Simulation summary

monoclinic hafnium oxide (space group P21/c), rhodium interstitial (Rh_i), charge 0, spin 1/2, about C1 symmetry, nucleus: Hf with 7 O at 2.04 to 2.35 Å, 2.9 Å from the atom with the most spin
functional: r2SCAN on HSE06 geometries
remark: this charge is never the stable one
∫(ρ↑ − ρ↓) dV over the atom's Voronoi cell: -0.008 electrons

4H-silicon carbide, phosphorus–titanium defect pair (PC–TiSi), 4H polytype, charge 0, spin 1/2, on the quasi-cubic site of C and the quasi-cubic site of Si, about Cs symmetry, nucleus: C with 3 Si at 1.83 to 1.84 Å and 1 Ti at 2.04 Å, 2.04 Å from the atom with the most spin, mean of 2 alike
functional: r2SCAN on HSE06 geometries
remark: not fully relaxed
∫(ρ↑ − ρ↓) dV over the atom's Voronoi cell: 0.028 electrons